First-principles data

rhombohedral Sr$_{2}$RhGa (space group R3m, rhombohedral) | GAM (remark: doubtful) | mean Fermi velocity: 4.027 10⁵ m/s
monoclinic GeSi$_{3}$C$_{3}$Sn (space group Cm, monoclinic) | r2SCAN meta-GGA | shortest distance from Ge to its first shell of neighbours: 2.252 Å | longest distance from Ge to its first shell of neighbours: 2.435 Å